Calculated properties

Within PBEsol, Cu4In3Sn3Sb2 (Cm) is found to have a density of states N(E) averaged over approximately E_F ± 0.4 eV of 0.371 states/eV per atom.